When SrMgGe (Pnma) is calculated with DFT (r2SCAN), the crystallographic density D$_x$ is 3.96 g/cm^3, the formation energy with respect to competing phases is 11 meV per atom and the E$_{coh}$ per atom is 3.09 eV per atom.
We ran hybrid DFT (HSE06) on orthorhombic Zn$_2$PBr (Pna2$_1$) and found that its enthalpy of formation is -0.58 eV per atom.
When rhombohedral ZnBa$_2$TeO$_6$ (R$\bar{3}$m) is calculated with r²SCAN+rVV10, the enthalpy of formation is -2.29 eV per atom.
We ran DFT (r2SCAN) on tetragonal IrNb$_3$ (P4/mmm) and found that its B$_0$ is 218 GPa.
When monoclinic LaO$_2$H$_2$F (P2$_1$/m) is calculated with DFT (r2SCAN), the G is 24 GPa and the Young's modulus is 64 GPa.
When triclinic Al$_3$GaIn$_4$P$_8$ (P1) is calculated with r²SCAN+rVV10, the B$_0$ is 81 GPa.
When tetragonal CrAl$_3$Ac$_4$O$_{12}$ (P4/mmm) is calculated with DFT (r2SCAN), the Young's modulus is 324 GPa.
When the monoclinic Mo$_2$K$_2$O$_7$ (110) surface (C2/m) is calculated with DFT (r2SCAN), the specific surface energy is 0.19 J/m².